First-principles data

## (010) V₅Si surface (Cmmm, no. 65), 18.3 Å thick
HSE06 results
remark: doubtful: it includes the strain energy of another functional's geometry
surface energy γ: 3.18 J m⁻²

## (101) LaGa₆ surface (P4/nbm, no. 125), 11.8 Å thick
HSE12s results
remark: doubtful: it includes the strain energy of another functional's geometry
surface energy γ: 0.98 J m⁻²

## (10-10) Cd₅ZnTe₆ surface (P31m, no. 157), 6.8 Å thick
bond-order (force field) results
surface energy γ: 0.58 J m⁻²

## (001) BaMgS₂ surface (Pmmn, no. 59), 9.4 Å thick
mBEEF results
remark: doubtful: it includes the strain energy of another functional's geometry
surface energy γ: 0.39 J m⁻²

## PtBiS (P213), (001) surface, 12.6 Å film
r2SCAN+SOC results
remark: doubtful: it includes the strain energy of another functional's geometry
surface energy γ: 0.39 J m⁻²

## (100) MoAl surface (P4/nmm, no. 129), 4.8 Å thick
PBEsol results
surface energy γ: 2.80 J m⁻²

## (110) FeZn surface (P4/mmm, no. 123), 7.1 Å thick
MACE-MPA-0 (machine-learned potential) results
surface energy γ: 1.49 J m⁻²

## (11-20) MgLaAu₂Zn₂ surface (P-3m1, no. 164), 8.9 Å thick
AM05 results
remark: doubtful: it includes the strain energy of another functional's geometry
surface energy γ: 1.29 J m⁻²

## (110) CoNi₄ surface (I4/m, no. 87), 7.8 Å thick
HSE06 results
remark: doubtful: it includes the strain energy of another functional's geometry
surface energy γ: 2.06 J m⁻²

## NiCuZnAl (P4mm), (110) surface, 4.1 Å film
LDA results
remark: doubtful: it includes the strain energy of another functional's geometry
surface energy γ: 1.74 J m⁻²

## (100) TiTa surface (Cmmm, no. 65), 9.3 Å thick
PBEsol results
surface energy γ: 2.22 J m⁻²

## Heusler TiCo2Al (Fm-3m), (110) surface, 6.1 Å film
LDA results
remark: doubtful: it includes the strain energy of another functional's geometry
surface energy γ: 2.60 J m⁻²

## MoRuAl4 (Cmmm), (010) surface, 4.2 Å film
r2SCAN results
remark: doubtful: it includes the strain energy of another functional's geometry
surface energy γ: 1.30 J m⁻²

## (100) Ba₂Sr₃Pd surface (Immm, no. 71), 11.0 Å thick
PBEsol results
surface energy γ: 0.51 J m⁻²

## (010) KAuSe surface (Cmcm, no. 63), 12.2 Å thick
HSE06 results
surface energy γ: 0.16 J m⁻²

## (001) Zr₂ZnC surface (Cmcm, no. 63), 4.5 Å thick
PET-OMAD-S (machine-learned potential) results
surface energy γ: 1.66 J m⁻²